1. KCdCl3 (Pnma), (001) surface: r²SCAN+rVV10 surface energy σ 0.43 J/m2